crystal & symmetry & case & functional & remark & formation enthalpy [eV] \\
\hline
SnGeSe2 & Pmc21 & neutral Ge-on-Sn antisite, 32-atom cell, from the pure elements & r2SCAN meta-GGA & doubtful: it includes the strain energy of another functional's geometry & 0.56 \\
LiCu$_3$ & I4/mmm, tetragonal & neutral Li monovacancy, 32-atom host supercell, Li-rich regime & PET-OMat-S (machine-learned potential) & - & 1.32 \\
HfZrO4 & P21/m & neutral Hf vacancy, 24-atom cell, from the pure elements & r²SCAN+rVV10 & doubtful: it includes the strain energy of another functional's geometry & 17.27 \\
Mg2GeHfO6 & R3 & neutral Mg vacancy (site 2 of 2), 40-atom cell, from the pure elements & r²SCAN+rVV10 & doubtful: it includes the strain energy of another functional's geometry & 9.63 \\
SiO2 & P1 & neutral O vacancy (site 2 of 8), 24-atom cell, Si-rich & DFT (PBE) & - & 1.40 \\
Pb$_2$ZrTiO$_6$ & P4mm, tetragonal & neutral Pb monovacancy (site 2 of 2), supercell size: 30 atoms, reference: pure elements & MACE-MPA-0 (machine-learned potential) & - & 3.60 \\
NaLiNb$_2$O$_6$ & R3, rhombohedral & neutral Na monovacancy, supercell size: 40 atoms, reference: pure elements & DFT (PBEsol) & doubtful: it includes the strain energy of another functional's geometry & 4.76 \\
HfTaNbC3 & P3m1 & neutral C vacancy (next to 3 Hf and 3 Ta), 24-atom cell, from the pure elements & DFT-LDA & doubtful: it includes the strain energy of another functional's geometry & 1.40 \\
graphite (C) & P63/mmc & neutral C vacancy (site 1 of 2), 36-atom cell, from the pure elements & DFT-LDA & doubtful: it includes the strain energy of another functional's geometry & 8.15 \\
SnGeSi$_2$C$_4$ & Pm, monoclinic & neutral Ge antisite on the Sn site, supercell size: 32 atoms, reference: pure elements & PET-MAD-S 1.6 (machine-learned potential) & - & -1.49 \\
Hg$_3$Zn$_3$Se$_3$Te$_2$S & P31m, trigonal & neutral Hg antisite on the Zn site, supercell size: 36 atoms, reference: pure elements & MACE-MPA-0 (machine-learned potential) & - & 0.90 \\
WMoSe$_2$Te$_2$ & P3m1, trigonal & neutral Se monovacancy (site 3 of 4), supercell size: 36 atoms, reference: pure elements & PET-OMat-S (machine-learned potential) & doubtful: it includes the strain energy of another functional's geometry & 3.03 \\
YScGaN$_3$ & P3m1, trigonal & neutral Y antisite on the Ga site, supercell size: 24 atoms, reference: pure elements & PET-OMAD-S (machine-learned potential) & - & -2.45 \\
LuPdIn & P31m, trigonal & neutral Pd antisite on the Lu site, supercell size: 27 atoms, reference: pure elements & PET-OMAD-S (machine-learned potential) & - & 1.50 \\
spinel MgIn2O4 & Fd-3m & neutral O vacancy, 28-atom cell, from the pure elements & MACE-MPA-0 (machine-learned potential) & - & 5.13 \\
ZrTaCN & P3m1, trigonal & neutral Ta monovacancy, supercell size: 36 atoms, reference: pure elements & DFT (PBE) & - & 5.17 \\
TiNb$_2$TaC$_4$ & P2/m, monoclinic & neutral Ta antisite on the Nb site (site 2 of 2), supercell size: 32 atoms, reference: pure elements & r2SCAN meta-GGA & - & -0.14 \\
RbSn2AsBr2 & P-6m2 & neutral Sn vacancy, 24-atom cell, from the pure elements & r2SCAN meta-GGA & - & -0.13 \\
2H-GaCuO$_2$ & - & neutral H interstitial, supercell size: 32 atoms, reference: pure elements & PBE+D4 & doubtful: it includes the strain energy of another functional's geometry & 0.65 \\
HfTaN$_2$ & P$\bar{6}$m2, hexagonal & neutral N monovacancy, supercell size: 36 atoms, reference: pure elements & DFT (PBE) & - & 2.90 \\
KCu$_4$S$_3$ & P4/mmm, tetragonal & neutral Cu monovacancy, supercell size: 32 atoms, reference: pure elements & DFT (PBEsol) & - & 0.38 \\
Si$_9$Ge$_3$N$_{16}$ & P1, triclinic & neutral Ge antisite on the Si site (site 9 of 9), supercell size: 28 atoms, reference: pure elements & AM05 & doubtful: it includes the strain energy of another functional's geometry & 2.64 \\
HfZr$_4$O$_{10}$ & I4/m, tetragonal & neutral Hf antisite on the Zr site, supercell size: 45 atoms, reference: pure elements & optB88-vdW & doubtful: it includes the strain energy of another functional's geometry & -0.24 \\
stibiocolumbite (SbNbO$_4$) & - & neutral Sb monovacancy, supercell size: 48 atoms, reference: pure elements & r2SCAN meta-GGA & - & 5.57 \\
SnSiO$_4$ & P2$_1$, monoclinic & neutral O interstitial, supercell size: 24 atoms, reference: pure elements & r2SCAN meta-GGA & - & 1.52 \\
Zr$_2$Ti$_2$CN$_3$ & R3m, rhombohedral & neutral N monovacancy (site 2 of 3), supercell size: 32 atoms, reference: pure elements & r2SCAN meta-GGA & - & 3.35 \\
ThAl$_3$ & P6$_3$/mmc, hexagonal & neutral Al monovacancy, 24-atom host supercell, Th-rich regime & DFT (PBEsol) & - & 1.04 \\
In$_2$AlP$_3$ & P3m1, trigonal & neutral In interstitial, supercell size: 24 atoms, reference: pure elements & DFT (PBEsol) & - & 3.61 \\
Zn$_2$SSe & P3m1, trigonal & neutral S monovacancy (site 1 of 3), supercell size: 48 atoms, reference: pure elements & DFT (PBE) & doubtful: it includes the strain energy of another functional's geometry & 3.22 \\
YSc$_2$Al$_2$N$_5$ & C2/m, monoclinic & neutral Sc monovacancy, supercell size: 30 atoms, reference: pure elements & PET-OMat-S (machine-learned potential) & - & 8.38 \\
alpha-Ge$_3$N$_4$ & - & neutral N monovacancy (site 2 of 4), 28-atom host supercell, N-rich regime & r2SCAN meta-GGA & - & 3.29 \\
ZrTi$_2$GeO$_8$ & Pm, monoclinic & neutral O monovacancy (site 7 of 8), supercell size: 24 atoms, reference: pure elements & r²SCAN+rVV10 & doubtful: it includes the strain energy of another functional's geometry & 6.26 \\